{"formula": "CsCl-type ZnSc", "xc": "derived from the RPA on formation and cohesion (on PBEsol's orbitals)", "compound E_f per Zn atom (RPA) [eV]": -0.80}